Simulation summary

formula, space group, method, result
PdNiSi2, Pmc2_1, r²SCAN, hyperbolic bandwidth 0.00 eV; C* 1; lightness in CIE L*a*b* colour space 76; CIELAB red–green component -1; CIELAB b* -1; smallest principal plasma frequency ħω_p 4.27 eV
La2RhSi3, P6/mmm, r²SCAN, hyperbolic bandwidth 0.00 eV; C* 4; lightness in CIE L*a*b* colour space 75; CIELAB red–green component 0.00; CIELAB b* 4; smallest principal plasma frequency ħω_p 2.61 eV
Ga4Mg2Li, I4/mmm, r²SCAN, hyperbolic bandwidth 0.00 eV; C* 3; lightness in CIE L*a*b* colour space 92; CIELAB red–green component -2; CIELAB b* -1; smallest principal plasma frequency ħω_p 6.02 eV
Ni2H, Pnnm, r²SCAN, hyperbolic bandwidth 0.00 eV; C* 4; lightness in CIE L*a*b* colour space 82; CIELAB red–green component -1; CIELAB b* 3; smallest principal plasma frequency ħω_p 4.93 eV
TaTl3S2, P-6m2, r2SCAN+rVV10, hyperbolic bandwidth 0.00 eV; C* 17; lightness in CIE L*a*b* colour space 82; CIELAB red–green component -2; CIELAB b* 17; smallest principal plasma frequency ħω_p 2.99 eV
Y2NH2, P-3m1, r2SCAN+D4, hyperbolic bandwidth 0.00 eV; C* 2; lightness in CIE L*a*b* colour space 54; CIELAB red–green component 2; CIELAB b* 1; smallest principal plasma frequency ħω_p 3.51 eV
GaCu3, Pm-3m, r²SCAN, hyperbolic bandwidth 0.00 eV; C* 4; lightness in CIE L*a*b* colour space 85; CIELAB red–green component -4; CIELAB b* 2; smallest principal plasma frequency ħω_p 8.95 eV
B2 CoHf, Pm-3m, r2SCAN+rVV10, hyperbolic bandwidth 0.00 eV; C* 6; lightness in CIE L*a*b* colour space 71; CIELAB red–green component 1; CIELAB b* -6; smallest principal plasma frequency ħω_p 4.80 eV
NiZnGa2, P42/mnm, r²SCAN, hyperbolic bandwidth 0.00 eV; C* 5; lightness in CIE L*a*b* colour space 83; CIELAB red–green component 1; CIELAB b* 5; smallest principal plasma frequency ħω_p 3.30 eV
In2Pt, Fm-3m, r²SCAN, hyperbolic bandwidth 0.00 eV; C* 29; lightness in CIE L*a*b* colour space 83; CIELAB red–green component 7; CIELAB b* 28; smallest principal plasma frequency ħω_p 7.96 eV
LuSe2, P4/nmm, r²SCAN, hyperbolic bandwidth 1.79 eV; C* 31; lightness in CIE L*a*b* colour space 65; CIELAB red–green component 16; CIELAB b* 27; smallest principal plasma frequency ħω_p 0.26 eV
GeSb4Te4, P-3m1, r2SCAN+D4, hyperbolic bandwidth 0.00 eV; C* 3; lightness in CIE L*a*b* colour space 88; CIELAB red–green component 1; CIELAB b* -3; solar-weighted absorptance of a planar surface 31 %
Hg2Mg3Sr, P6/mmm, r²SCAN, hyperbolic bandwidth 0.00 eV; C* 7; lightness in CIE L*a*b* colour space 87; CIELAB red–green component 0.00; CIELAB b* 7; smallest principal plasma frequency ħω_p 4.88 eV
Sn2HgCu2Mg, P-4m2, r²SCAN, hyperbolic bandwidth 0.00 eV; C* 4; lightness in CIE L*a*b* colour space 88; CIELAB red–green component -3; CIELAB b* 3; smallest principal plasma frequency ħω_p 6.23 eV
MoO2, I41/a, r²SCAN, hyperbolic bandwidth 0.00 eV; C* 20; lightness in CIE L*a*b* colour space 55; CIELAB red–green component 16; CIELAB b* 11; smallest principal plasma frequency ħω_p 1.75 eV
Sc2TeS, P63/mmc, r²SCAN, hyperbolic bandwidth 0.00 eV; C* 17; lightness in CIE L*a*b* colour space 72; CIELAB red–green component -1; CIELAB b* 17; smallest principal plasma frequency ħω_p 1.50 eV
BiY3LaTe3, Pm-3m, r²SCAN, hyperbolic bandwidth 0.00 eV; C* 8; lightness in CIE L*a*b* colour space 55; CIELAB red–green component -1; CIELAB b* -8; smallest principal plasma frequency ħω_p 4.59 eV
Y14N9S5, R-3m, r²SCAN, hyperbolic bandwidth 0.36 eV; C* 31; lightness in CIE L*a*b* colour space 39; CIELAB red–green component 30; CIELAB b* -3; smallest principal plasma frequency ħω_p 1.86 eV
Ac4GeS3, I4/mmm, r²SCAN, hyperbolic bandwidth 0.00 eV; C* 9; lightness in CIE L*a*b* colour space 57; CIELAB red–green component 2; CIELAB b* 9; smallest principal plasma frequency ħω_p 3.68 eV
NiLa4Te4, P-43m, r²SCAN, hyperbolic bandwidth 0.00 eV; C* 10; lightness in CIE L*a*b* colour space 62; CIELAB red–green component -5; CIELAB b* 8; smallest principal plasma frequency ħω_p 3.82 eV
MgLi7Te2, R3m, r2SCAN+rVV10, hyperbolic bandwidth 0.72 eV; C* 13; lightness in CIE L*a*b* colour space 58; CIELAB red–green component 7; CIELAB b* 11; smallest principal plasma frequency ħω_p 1.87 eV
Zn2Pd2Sr, I4/mmm, r²SCAN, hyperbolic bandwidth 0.04 eV; C* 8; lightness in CIE L*a*b* colour space 81; CIELAB red–green component 4; CIELAB b* 7; smallest principal plasma frequency ħω_p 3.10 eV
Si3C2, R3m, r2SCAN+rVV10, hyperbolic bandwidth 0.15 eV; C* 11; lightness in CIE L*a*b* colour space 57; CIELAB red–green component -6; CIELAB b* 9; smallest principal plasma frequency ħω_p 1.96 eV
Al3GaZn2, P6_3/mmc, r²SCAN, hyperbolic bandwidth 0.00 eV; C* 1; lightness in CIE L*a*b* colour space 97; CIELAB red–green component -1; CIELAB b* 1; smallest principal plasma frequency ħω_p 8.53 eV